Calculated properties

[HSE06 hybrid DFT] Sr2Rh3Sn (space group R-3m), point defect Sn_Rh^{0}, 24-atom cell: average DOS within approximately ±0.4 eV of the Fermi level = 0.376 states/eV per atom
[AM05] V5InB2 (space group Immm): average DOS within approximately ±0.4 eV of the Fermi level = 0.652 states/eV per atom
[DFT (PBEsol)] HfNb2Mo3 (space group P4/mmm): average DOS within approximately ±0.4 eV of the Fermi level = 1.003 states/eV per atom
[r2SCAN meta-GGA] In6GaN2As5 (space group R3m): average DOS within approximately ±0.4 eV of the Fermi level = 0.096 states/eV per atom
[DFT (PBEsol)] ScPt2Sn (space group P63/mmc), point defect Sc_i^{0}, 32-atom cell: average DOS within approximately ±0.4 eV of the Fermi level = 0.342 states/eV per atom
[r2SCAN meta-GGA] Zr2CuAl5 (space group Pbam): average DOS within approximately ±0.4 eV of the Fermi level = 0.250 states/eV per atom
[HSE06 hybrid DFT] Ti4Ir2Co (space group R-3m): average DOS within approximately ±0.4 eV of the Fermi level = 0.472 states/eV per atom, DOS spin polarization near EF = 24.64 %, maximum site-projected spin moment = 1.825 Bohr magnetons
[HSE06 hybrid DFT] MgPt6Pd (space group Fm-3m), neutral H interstitial, 32-atom cell: average DOS within approximately ±0.4 eV of the Fermi level = 0.698 states/eV per atom
[r2SCAN meta-GGA] Mg2HfPt3 (space group P-3m1), point defect v_Mg^{0} (next to 3 Hf, 3 Mg and 8 Pt), 36-atom cell: average DOS within approximately ±0.4 eV of the Fermi level = 0.436 states/eV per atom
[HSEsol] Ir2NiCu2Al3 (space group Cmm2), point defect H_i^{0}, 32-atom cell: average DOS within approximately ±0.4 eV of the Fermi level = 0.326 states/eV per atom
[HISS] beta-ZrSi (space group Cmcm), Mn substituting for Si, 1 in 12: average DOS within approximately ±0.4 eV of the Fermi level = 0.273 states/eV per atom, DOS spin polarization near EF = 4.95 %, total spin magnetic moment of the cell = 4.469 Bohr magnetons, maximum site-projected spin moment = 4.160 Bohr magnetons
[r2SCAN meta-GGA] CoNi3CuAl5 (space group P4mm), point defect Au_Ni (site 1 of 3), 1 in 12: average DOS within approximately ±0.4 eV of the Fermi level = 0.344 states/eV per atom, DOS spin polarization near EF = 1.59 %, total spin magnetic moment of the cell = 2.454 Bohr magnetons, maximum site-projected spin moment = 0.806 Bohr magnetons
[r2SCAN meta-GGA] SrCuGe (space group P213) (remark: doubtful: the average over energy may be far from the value at the Fermi level itself, and can even change the other way): average DOS within approximately ±0.4 eV of the Fermi level = 0.457 states/eV per atom
[r²SCAN+D3(BJ)] ordered MoSe1.5Te0.5 (space group Pm): average DOS within approximately ±0.4 eV of the Fermi level = 0.253 states/eV per atom
[HSE06 hybrid DFT] SrPd2Bi (space group R-3m), point defect v_Sr^{0}, 32-atom cell: average DOS within approximately ±0.4 eV of the Fermi level = 0.401 states/eV per atom
[r2SCAN meta-GGA] Mg2Ga2Al3 (space group C2/m), point defect In_Ga, 1 in 8: average DOS within approximately ±0.4 eV of the Fermi level = 0.284 states/eV per atom